crystal  space group  method  remark  result
In2AlP2As  P3m1  r2SCAN  without LO-TO splitting  top optical phonon 428 cm-1
Cu2ZnSnSe3S  Cm  r2SCAN  -  density 5.417 g/cm³; mean distance to the nearest neighbour 2.365 Å; lattice constant a 7.917 Å; lattice constant b 7.968 Å; lattice constant c 5.638 Å; β of the conventional cell 90.22 °